## vitreous SnO2, reaction Sn-O + HF → Sn-F + H-O of one molecule with one Sn-O bond, at one 2.05 Å bond picked as typical, with the attacked Sn bonded to 6 O, and the leaving O to 3 Sn at angles of 102° and 130° to the bond
PBE0-D3(BJ) on r2SCAN+rVV10 geometries results
remark: a learned potential made the glass; the molecule falls apart with no barrier; the attacked bond doesn't fully break
calculated Eg(Γ) of the product cell: 2.96 eV

## amorphous In-Ga-Zn oxide (In:Ga:Zn = 2:1:1), O atom (bonded to 2 In and 1 Zn; 3.59 Å from the defect) at interstitial H (charge +1; as a hydroxyl; nearest metals Zn at 2.3 Å, Ga at 2.4 Å, Zn at 2.9 Å, Zn at 3.0 Å and In at 3.0 Å)
r²SCAN results
remark: not checked against measurements; a learned potential made the glass; the structure isn't a minimum in HSE06; without the cell's charged background, about 0.2 eV higher per unit of positive charge; with the core hole its sign may differ
O 1s BE shift (initial state only) vs. mean O BE of the defect-free film: -0.46 eV
initial-state oxygen 1s core-electron binding energy minus that of the same atom without the defect: 0.02 eV

## HN(CH3)2 on Ru(10-11)
r2SCAN+rVV10//rev-vdW-DF2 results
remark: the same calculation in rev-vdW-DF2 missed its lab check on binding energies
harmonic free energy of adsorption at 10 Pa and 200 °C: -0.41 eV
harmonic free energy of adsorption at 10 Pa and 300 °C: -0.16 eV
harmonic free energy of adsorption at 10 Pa and 400 °C: 0.09 eV

## zinc-blende AlP (space group F-43m), H on P's site, neutral, H relaxed off the site, like an interstitial beside a vacancy, 1e20 defects/cm³
r2SCAN + T-matrix and Boltzmann transport results
remark: this method missed its lab check
average inverse phonon lifetime due to defects at 1 THz: 0.65 ns⁻¹
average inverse phonon lifetime due to defects at 1.5 THz: 4.8 ns⁻¹
average inverse phonon lifetime due to defects at 2 THz: 34 ns⁻¹
average inverse phonon lifetime due to defects at 3 THz: 100 ns⁻¹
average inverse phonon lifetime due to defects at 4 THz: 91 ns⁻¹
average inverse phonon lifetime due to defects at 6 THz: 100 ns⁻¹

## Si2N2O (space group Cmc21), F on O's site next to interstitial H, charge -2, C1 symmetry, atom: the defect's H, with 1 Si as neighbours
r²SCAN results
remark: the structure may be metastable in r2SCAN
maximum eigenvalue of the atom's 3×3 on-site Hessian block (all other atoms frozen): 11.6 eV/Å²
middle eigenvalue of the on-site force-constant matrix with all other atoms held fixed: 4.53 eV/Å²
on-site IFC (softest axis, other atoms fixed): 3.38 eV/Å²
harmonic zero-point energy difference (H minus D): 68 meV

## the gas-phase ion-pair formation e⁻ + RhH(PF3)3 → Rh(PF3)3⁺ + H⁻ + e⁻
r2SCAN-D4//ωB97X-D3(BJ) results
remark: not checked against measurements
thermodynamic threshold (T = 0 K): 9.79 eV

## fluorinated (0001)-oriented alpha-phase Al2O3, fluorine areal density 15.3×10¹⁴ cm⁻², reaction Al(dmae)2* + F* → Al vacancy + AlF(dmae)2(g) (dmae = 2-dimethylaminoethoxide) at a top Al atom (originally bonded to 3 O and 3 F), 1.37 nm² cell
rev-vdW-DF2//r2SCAN+rVV10 results
remark: not checked against measurements; a state may be metastable
energy required for desorption of the etch product: 2.53 eV

## amorphous MoO3 with 4.1 OH per nm² (a model of molybdenum's native oxide), reaction Hf(OtBu)4 → Hf(OtBu)3* + OtBu* (Hf(OtBu)4 = tetrakis(tert-butoxo)hafnium), 1.46 nm² cell, gas at 10 Pa
transition-state theory on rev-vdW-DF2//r2SCAN+rVV10 results
remark: this method missed its lab check on sticking probabilities; crowded by its periodic images; from a constrained structure, not a true saddle; one patch of a glass that a learned potential made; the product can fall back, so it assumes a further step that takes 1 s; with estimated vibrations
log10 of the net rate per site in s⁻¹ at 150 °C, ignoring competing reactions: 0.9
log10 of the net rate per site in s⁻¹ at 250 °C, ignoring competing reactions: -2.6
log10 of the net rate per site in s⁻¹ at 350 °C, ignoring competing reactions: -5.0
log10 of the net rate per site in s⁻¹ at 450 °C, ignoring competing reactions: -6.7